a near-interface Si dangling bond with two C and one N back-bonds at nitrided SiO2 on 4H-SiC(11-20) (0.6 Å into the 4H-SiC from interface 1, total charge 0, reaction: Si-H + NH3 → Si-NH2 + H2) was studied in HSE06 (remark: one path at one site in one model; the bonds that change differ from those named; not checked against measurements), where its saddle-point energy measured from the neutral passivated site and a gas-phase NH3 molecule at infinite separation equals 1.76 eV.